* amorphous Al2O3 with 7.2 F per nm², reaction AlBr2* + F* + HBr(g) → AlBr3* + HF(g) at a top Al atom (originally bonded to 2 O and 2 F), 1.11 nm² cell: RPBE//r2SCAN+rVV10 (remark: not checked against measurements; a state may be metastable; one patch of a glass that a learned potential made; the surface is metastable, as it has a lower form) reaction energy of the ligand's uptake 1.33 eV
* (11-20)-oriented α-AlF3, reaction Al* + F* + SiCl4(g) → AlCl* + SiFCl3(g) at a top Al atom (originally bonded to 5 F), 1.39 nm² cell: RPBE//r2SCAN+rVV10 (remark: not checked against measurements) reaction energy of the ligand's uptake -0.09 eV
* fluorinated m-HfO2(-111), F areal density 18.3 × 10¹⁴ cm⁻², reaction Hf(Me2amd)* + F* + H(Me2amd)(g) → Hf(Me2amd)2* + HF(g) (Me2amd = N,N'-dimethylacetamidinate) at a top Hf atom (originally bonded to already come out onto the surface, 6.3 Å from its site, and has 6 F), in a rebuilt form of the surface, 1.31 nm² cell: HSE06-D3(BJ)//r2SCAN+rVV10 (remark: not checked against measurements; includes a rearrangement of the surface; the surface has many rebuilt forms, and lower ones may exist; the surface is metastable, as it has a lower form) reaction energy of the ligand's uptake -0.84 eV
* (100) HfF4 with one additional HfF4 unit, reaction Hf* + F* + Zn(C2H5)2(g) → Hf(C2H5)* + ZnF(C2H5)(g) at the added Hf atom (originally bonded to 6 F), 1.52 nm² cell: RPBE//r2SCAN+rVV10 (remark: not checked against measurements) reaction energy of the ligand's uptake 1.18 eV
* fluorinated m-HfO2(-111), F areal density 18.3 × 10¹⁴ cm⁻², reaction Hf* + F* + CH4(g) → Hf(CH3)* + HF(g) at a top Hf atom (originally bonded to already come out onto the surface, 6.3 Å from its site, and has 6 F), in a rebuilt form of the surface, 1.31 nm² cell: rev-vdW-DF2//r2SCAN+rVV10 (remark: not checked against measurements; the surface has many rebuilt forms, and lower ones may exist; the surface is metastable, as it has a lower form) reaction energy of the ligand's uptake 2.33 eV
* ScF3(100) (6-fold coordinated site), reaction Sc* + F* + Al(CH3)3(g) → Sc(CH3)* + AlF(CH3)2(g) at a top Sc atom (originally bonded to 6 F), 1.62 nm² cell: rev-vdW-DF2//r2SCAN+rVV10 (remark: not checked against measurements) reaction energy of the ligand's uptake 0.53 eV
* bare bixbyite In2O3(111) surface, reaction InCl3* + PEt3(g) → InCl3(PEt3)* at a top In atom (originally bonded to 5 O), 1.78 nm² cell: ωB97M-V//r2SCAN+rVV10 (remark: not checked against measurements; a state may be metastable; the last uptake includes an O atom's return to its site) reaction energy of the ligand's uptake -1.29 eV
* (100) HfF4 with one additional HfF4 unit, reaction HfCl* + F* + SiCl4(g) → HfCl2* + SiFCl3(g) at the added Hf atom (originally bonded to 6 F), 1.52 nm² cell: ωB97M-V//r2SCAN+rVV10 (remark: not checked against measurements) reaction energy of the ligand's uptake -0.29 eV